DFT results

Task: estimate the r2SCAN+SOC result for AgAuMg2(1 1 0) surface (Fm-3m) (18.5 Å slab).
Answer: vacuum work function 4.12 eV

Task: estimate the PBEsol result for Ga2RhSc3(1 1 0) surface (P4/mmm) (9.3 Å slab).
Answer: vacuum work function 3.90 eV

Task: estimate the HSE06 result for a (0001) film of AlCuMg2 (thickness t ≈ 13 Å (ordered-cell indices), Zn substitution at the outermost Mg sites).
Answer: vacuum work function 3.91 eV

Task: estimate the HSE06 result for CrW(1 1 0) surface (Pm-3m) (4.2 Å slab).
Answer: vacuum work function 4.80 eV

Q: What does r2SCAN give for Zn2Ag2La(1 0 0) surface (I4/mmm) (6.4 Å slab)?
A: The vacuum work function is 3.43 eV.

Task: estimate the BLYP result for Al3Ni2IrY3(10-10) surface (P-62m) (18.1 Å slab).
Answer: vacuum work function 2.11 eV

Task: estimate the PBEsol result for CoIr3Ru3(11-20) surface (R3m) (6.7 Å slab).
Answer: vacuum work function 4.60 eV

Task: estimate the r2SCAN+SOC result for AuIr2Si2(1 0 1) surface (I4/mmm) (10.4 Å slab).
Answer: vacuum work function 4.65 eV

Task: estimate the HSE06 result for PdTa5(1 0 1) surface (P4/mmm) (12.4 Å slab).
Answer: vacuum work function 3.63 eV

Q: What does PBEsol give for the (10-11) surface of V3Cr2Al2 (R-3m) (14.3 Å film) (remark: doubtful)?
A: The vacuum work function is 4.39 eV.

Q: What does r2SCAN give for InPdTi(10-10) surface (P63/mmc) (4.0 Å slab)?
A: The vacuum work function is 4.48 eV.

Task: estimate the r2SCAN+SOC result for PdNbTi2(1 1 0) surface (P4/mmm) (9.0 Å slab).
Answer: vacuum work function 4.16 eV

Task: estimate the HISS result for NiRh8(0 0 1) surface (I4/mmm) (3.8 Å slab).
Answer: vacuum work function 5.19 eV

Task: estimate the r2SCAN result for lanthanum cobaltite(0 0 1) surface (Pnma) (10.8 Å slab).
Answer: vacuum work function 5.22 eV

Q: What does PBEsol give for Co3WTi2Ge3(0 1 0) surface (Amm2) (20.9 Å slab)?
A: The vacuum work function is 4.05 eV.

Q: What does r2SCAN+SOC give for the (10-10) surface of Mg3Sc3Pd2Au (P-62m) (12.4 Å film)?
A: The vacuum work function is 3.50 eV.